Calculated properties

chalcopyrite ZnSiP2 in #122 was studied in r²SCAN+rVV10, where its atomic volume equals 18.8 Å3/atom.
Within DFT (r2SCAN), rhombohedral TbZrNi2Sb2 in #160 is found to have an E_hull (compound itself excluded from the hull) of 27 meV per atom.